Computed values

| compound | symmetry | theory | result |
|---|---|---|---|
| PbS$_{2}$O$_{7}$ (lead(II) disulfate) | #2 | an optimally tuned hybrid (PBE-based) | optimally tuned short-range exact-exchange fraction 34.3 %; spread of the Wannier function used for tuning 1.09 Å² |
| monticellite (calcium magnesium orthosilicate) | #62 | hybrid DFT (HSE06) | calculated band gap 6.5 eV |
| BiIrOS$_{2}$ | #12 | hybrid DFT (HSE06) | calculated band gap 1.4 eV |
| Hf3Os2IrGe3 | Ima2 | DFT (r2SCAN) | density 15.03 g cm⁻³; signed distance to the hull of all other phases (positive above) -9 meV atom⁻¹; atomization energy per atom 6.76 eV per atom; N(E$_{F}$) 0.27 per eV per atom |
| Na2LiSn2 | I41/a | DFT (r2SCAN) | density 4.02 g cm⁻³; signed distance to the hull of all other phases (positive above) 88 meV atom⁻¹; atomization energy per atom 2.27 eV per atom; N(E$_{F}$) 0.29 per eV per atom |
| Y$_{2}$MgO$_{2}$Br$_{4}$ | #11 | DFT (r2SCAN) | V/N 23 Å3/atom |
| SiH$_{3}$Br (monobromosilane) | #36 | r2SCAN+rVV10 | V/N 17 Å3/atom |
| LiReO$_{4}$ (lithium rhenate(VII)) | #63 | hybrid DFT (HSE06) | calculated band gap 5.4 eV |
| Zr5Sn3B | P63/mcm | DFT (r2SCAN) | density 7.40 g cm⁻³; signed distance to the hull of all other phases (positive above) -32 meV atom⁻¹; atomization energy per atom 5.68 eV per atom; N(E$_{F}$) 0.54 per eV per atom |
| LiBe$_{2}$MnN$_{4}$ | #31 | DFT (PBE) | formation energy -0.4 eV per atom |
| Cs$_{2}$CdGe | #187 | DFT (r2SCAN) | V/N 53 Å3/atom |
| Lu$_{2}$CI$_{2}$ | #164 | hybrid DFT (HSE06) | calculated band gap 1.1 eV |
| CuPd$_{2}$F$_{6}$ | #14 | DFT (r2SCAN) | largest altermagnetic band splitting 0.20 eV; average altermagnetic spin splitting 0.047 eV; stabilization energy of the best altermagnetic state over the best non-altermagnetic state 14.3 meV per magnetic atom |
| Hg$_{3}$SbF$_{6}$ | #162 | r2SCAN+rVV10 | density 8.48 g cm⁻³; signed distance to the hull of all other phases (positive above) -16 meV atom⁻¹; atomization energy per atom 2.88 eV per atom; N(E$_{F}$) 0.08 per eV per atom |
| K$_{3}$Mo$_{2}$Cl$_{9}$ (potassium nonachlorodimolybdate(III)) | #146 | r2SCAN+U+rVV10 | density 2.83 g cm⁻³; signed distance to the hull of all other phases (positive above) 24 meV atom⁻¹ |
| Zr$_{2}$Nb$_{2}$Fe$_{3}$ | #191 | DFT (r2SCAN) | density 7.79 g cm⁻³; signed distance to the hull of all other phases (positive above) 87 meV atom⁻¹; atomization energy per atom 5.50 eV per atom; N(E$_{F}$) 0.77 per eV per atom |